Calculated properties

According to rev-vdW-DF2, the reaction Ru(C6H6)(tmm)* → Ru(cyclo[CCHCHCHCHCH])(tmm)* + H* on Ru(0001) precovered with 7.5 NH per nm² (1.59 nm² cell, tmm: trimethylenemethane) (remark: this method missed its lab check on clean surfaces' barriers; the layer has a lower arrangement that the search missed; the barrier may be too high, as the path starts above the reactants' lowest state) has an energy barrier for the surface reaction from the adsorbed initial state of 0.64 eV and a ΔE_TS relative to the clean surface (gas-phase reference for both) of 0.80 eV.